Simulation summary

When the reaction HCl(g) → HCl(surface, split or whole) on α-quartz SiO2(0001) with 9.7 geminal silanols per nm², after adsorbing 1.4 HCl per nm² (1.44 nm² cell) is calculated with r²SCAN+rVV10 (remark: not checked against measurements), the mean reaction energy (from zero up to this coverage) is -0.32 eV and the mean reaction energy (from 0.7 per nm² up to this coverage) is -0.32 eV. We ran HSE06//r²SCAN+rVV10 on the reaction 1/2 H2(g) → H(surface) on H-covered Ge(100) at 1.6 H atoms/nm², starting from the clean p(2×2) buckled-dimer surface (1.28 nm² cell) (remark: r2SCAN+rVV10 missed its lab check on metals) and found that its mean reaction energy (from zero up to this coverage) is -0.60 eV. We ran rev-vdW-DF2//r²SCAN+rVV10 on the reaction O(g) → O(surface) on bare Ru(0001) following oxygen adsorption, 23.8 × 10¹⁴ cm⁻² O added (0.76 nm² cell) (remark: r2SCAN+rVV10 missed its lab check; a rebuilt layer, which a real surface needn't reach; r2SCAN+rVV10's magnetism here may be an artefact) and found that its mean reaction energy (from zero up to this coverage) is -4.82 eV. We ran RPBE//r²SCAN+rVV10 on the reaction O(surface) + 2 HBr(g) → 2 Br(surface) + H2O(g) on initially clean wurtzite ZnO (10-10) with 3.0 O per nm² replaced by Br at 2 Br per O (1.34 nm² cell) (remark: not checked against measurements; a rebuilt layer, which a real surface needn't reach) and found that its mean reaction energy (from zero up to this coverage) is -2.00 eV and its mean reaction energy (from 1.5 per nm² up to this coverage) is -1.95 eV. We ran r²SCAN+rVV10 on the reaction HCl(g) → Cl(surface) + 1/2 H2(g) on bare Mo(100) following chlorine adsorption, 2.5 × 10¹⁴ cm⁻² Cl added (0.79 nm² cell) (remark: this method missed its lab check; r2SCAN+rVV10's magnetism here may be an artefact) and found that its mean reaction energy (from zero up to this coverage) is -2.52 eV. We ran rev-vdW-DF2//r²SCAN+rVV10 on the reaction O(surface) + 2 HF(g) → 2 F(surface) + H2O(g) on initially bare m-ZrO2(-111) after substitution of 6.8 O/nm² by 2 F per O removed (1.33 nm² cell) (remark: not checked against measurements) and found that its mean reaction energy (from zero up to this coverage) is -1.66 eV and its mean reaction energy (from 5.3 per nm² up to this coverage) is -1.18 eV. We ran RPBE//r²SCAN+rVV10 on the reaction HCl(g) → Cl(surface) + 1/2 H2(g) on bare Pt(110) following chlorine adsorption, 6.9 × 10¹⁴ cm⁻² Cl added (0.87 nm² cell) (remark: r2SCAN+rVV10 missed its lab check; its electronic state is in doubt; r2SCAN+rVV10's magnetism here may be an artefact) and found that its mean reaction energy (from zero up to this coverage) is -0.40 eV. We ran r²SCAN+rVV10 on the reaction H(surface) + HF(g) → F(surface) + H2(g) on Si(100)-(2×1), with one H on each dimer atom, after replacing 5.1 H per nm² by F (1.18 nm² cell) (remark: this method missed its lab check on metals) and found that its mean reaction energy (from zero up to this coverage) is -0.99 eV and its mean reaction energy (from 3.4 per nm² up to this coverage) is -0.96 eV. When the reaction 1/2 Cl2(g) → Cl(surface) on bare Cu(110) following chlorine adsorption, 11.2 × 10¹⁴ cm⁻² Cl added (0.72 nm² cell) is calculated with rev-vdW-DF2//r²SCAN+rVV10 (remark: r2SCAN+rVV10 missed its lab check; a rebuilt layer, which a real surface needn't reach), the mean reaction energy (from zero up to this coverage) is -1.68 eV and the mean reaction energy (from 8.4 per nm² up to this coverage) is -0.79 eV. We ran RPBE//r²SCAN+rVV10 on the reaction HCl(g) → HCl(surface, split or whole) on (001) surface of hydroxylated monoclinic HfO2, 7.6 bridging OH groups per nm², following adsorption of 0.9 HCl per nm² (1.05 nm² cell) (remark: not checked against measurements) and found that its mean reaction energy (from zero up to this coverage) is -0.78 eV. When the reaction H(g) → H(surface) on H-decorated MoS2 single layer, 8.6 H adatoms per nm² (1.40 nm² cell) is calculated with rev-vdW-DF2//r²SCAN+rVV10 (remark: not checked against measurements; a rebuilt layer, which a real surface needn't reach), the mean reaction energy (from zero up to this coverage) is -1.54 eV. When the reaction 2 N(surface) + 3/2 O2(g) → 3 O(surface) + N2(g) on initially adsorbate-free (10-10) face of β-Si3N4 following replacement of nitrogen by oxygen (2 N out and 3 O in per event, 1.5 events/nm²) (1.32 nm² cell) is calculated with rev-vdW-DF2//r²SCAN+rVV10 (remark: not checked against measurements; a rebuilt layer, which a real surface needn't reach), the mean reaction energy (from zero up to this coverage) is -12.55 eV. We ran RPA@PBEsol//r²SCAN+rVV10 on the reaction HBr(g) → HBr(surface, split or whole) on HBr-covered MgO(100) (5.7 HBr/nm², initially bare) (1.41 nm² cell) (remark: not checked against measurements; a rebuilt layer, which a real surface needn't reach) and found that its mean reaction energy (from zero up to this coverage) is -1.15 eV. We ran RPBE//r²SCAN+rVV10 on the reaction O(surface) + 2 HCl(g) → 2 Cl(surface) + H2O(g) on (111) surface of cubic bixbyite In2O3, initially clean, after substitution of 2 Cl for each of 6.8 O atoms per nm² (1.78 nm² cell) (remark: not checked against measurements; a rebuilt layer, which a real surface needn't reach) and found that its mean reaction energy (from zero up to this coverage) is -1.05 eV and its mean reaction energy (from 5.1 per nm² up to this coverage) is -0.88 eV. When the reaction HCl(g) → HCl(surface, split or whole) on initially bare Si0.5Ge0.5(100), with buckled dimers (p(2×2)), after adsorbing 4.9 HCl per nm² (1.23 nm² cell) is calculated with rev-vdW-DF2//r²SCAN+rVV10 (remark: r2SCAN+rVV10 missed its lab check on metals; a rebuilt layer, which a real surface needn't reach; one random arrangement of the alloy), the mean reaction energy (from zero up to this coverage) is -1.75 eV and the mean reaction energy (from 3.3 per nm² up to this coverage) is -0.88 eV. We ran HSE06//r²SCAN+rVV10 on the reaction HCl(g) → HCl(surface, split or whole) on initially bare bixbyite Y2O3(111), after adsorbing 1.5 HCl per nm² (1.94 nm² cell) (remark: not checked against measurements) and found that its mean reaction energy (from zero up to this coverage) is -3.10 eV and its mean reaction energy (from 0.5 per nm² up to this coverage) is -3.04 eV. When the reaction N(surface) + 3/2 Cl2(g) → 3 Cl(surface) + 1/2 N2(g) on initially bare TiN(111), ending in Ti, after replacing 6.5 N per nm² by 3 Cl each (0.93 nm² cell) is calculated with rev-vdW-DF2//r²SCAN+rVV10 (remark: not checked against measurements; a rebuilt layer, which a real surface needn't reach; its electronic state is in doubt; r2SCAN+rVV10's magnetism here may be an artefact; the slab may be too thin), the mean reaction energy (from zero up to this coverage) is -4.42 eV. We ran RPBE//r²SCAN+rVV10 on the reaction O(g) → O(surface) on bare Al(100) following oxygen adsorption, 6.3 × 10¹⁴ cm⁻² O added (1.27 nm² cell) (remark: r2SCAN+rVV10 missed its lab check; a rebuilt layer, which a real surface needn't reach) and found that its mean reaction energy (from zero up to this coverage) is -7.07 eV. When the reaction HCl(g) → Cl(surface) + 1/2 H2(g) on Cl/RuAl(110) with 8.0 Cl atoms nm⁻² adsorbed on the originally clean surface (1.00 nm² cell) is calculated with RPBE//r²SCAN+rVV10 (remark: r2SCAN+rVV10 missed its lab check; r2SCAN+rVV10's magnetism here may be an artefact), the mean reaction energy (from zero up to this coverage) is -0.79 eV. When the reaction O(surface) + Cl2(g) → 2 Cl(surface) + 1/2 O2(g) on restructured clean β-Ga2O3(010) after O-to-Cl exchange of 2.9 O nm⁻² at 2 Cl per O removed (1.37 nm² cell) is calculated with HSE06//r²SCAN+rVV10 (remark: not checked against measurements; a rebuilt layer, which a real surface needn't reach), the mean reaction energy (from zero up to this coverage) is -1.46 eV. We ran HSE06//r²SCAN+rVV10 on the reaction OH(surface) + HBr(g) → Br(surface) + H2O(g) on rearranged form of hydroxylated hexagonal La2O3(0001), with OH, after replacing 10.0 OH per nm² by Br (1.20 nm² cell) (remark: not checked against measurements; a rebuilt layer, which a real surface needn't reach) and found that its mean reaction energy (from zero up to this coverage) is -0.87 eV and its mean reaction energy (from 7.5 per nm² up to this coverage) is -0.65 eV. When the reaction O(g) → O(surface) on O/NiAl(110) with 13.0 O atoms nm⁻² adsorbed on the originally clean surface (0.92 nm² cell) is calculated with r²SCAN+rVV10 (remark: this method missed its lab check; a rebuilt layer, which a real surface needn't reach; r2SCAN+rVV10's magnetism here may be an artefact), the mean reaction energy (from zero up to this coverage) is -6.87 eV. We ran RPBE//r²SCAN+rVV10 on the reaction HF(g) → F(surface) + 1/2 H2(g) on bare W(110) following fluorine adsorption, 14.2 × 10¹⁴ cm⁻² F added (0.85 nm² cell) (remark: r2SCAN+rVV10 missed its lab check) and found that its mean reaction energy (from zero up to this coverage) is -0.72 eV. We ran RPBE//r²SCAN+rVV10 on the reaction OH(surface) + 1/2 Cl2(g) → Cl(surface) + 1/2 O2(g) + 1/2 H2(g) on OH-terminated a-Al2O3 (rearranged) after substitution of Cl for 5.4 OH per nm² (1.11 nm² cell) (remark: not checked against measurements; a rebuilt layer, which a real surface needn't reach; one patch of a glass that a learned potential made) and found that its mean reaction energy (from zero up to this coverage) is 1.41 eV.